Calculated properties

compound & symmetry & functional & result \\
\hline
Na2ScPuTe4 & P2/m & HSE06 hybrid DFT & theoretical direct gap E$_{g}$^dir 1.53 eV \\
Cs2GeI2Br4 & I4/mmm & HSE06 hybrid DFT & theoretical direct gap E$_{g}$^dir 0.92 eV; theoretical band-gap energy (incl. SOC) 0.75 eV; theoretical direct gap E$_{g}$,dir with spin-orbit coupling included 0.75 eV \\
K$_{3}$FeIn$_{2}$O$_{6}$ & C2/m & HSE06 hybrid DFT & theoretical direct gap E$_{g}$^dir 3.63 eV \\
C12H8Cl6O2 & P-1 & r2SCAN+rVV10 & theoretical direct gap E$_{g}$^dir 3.52 eV \\
LiLaIn$_{2}$Cl$_{6}$ & C2/m & r2SCAN+rVV10 & theoretical direct gap E$_{g}$^dir 3.31 eV \\
MnSn$_{2}$O$_{6}$ & P4$_{2}$/mnm & HSE06 hybrid DFT & theoretical direct gap E$_{g}$^dir 2.92 eV; theoretical band-gap energy (incl. SOC) 2.44 eV \\
CsUPuO6 & Imma & HSE06 hybrid DFT & theoretical direct gap E$_{g}$^dir 2.60 eV \\
FrHF$_{2}$ & I4/mcm & HSE06 hybrid DFT & theoretical direct gap E$_{g}$^dir 7.83 eV; theoretical band-gap energy (incl. SOC) 7.54 eV; theoretical direct gap E$_{g}$,dir with spin-orbit coupling included 7.54 eV \\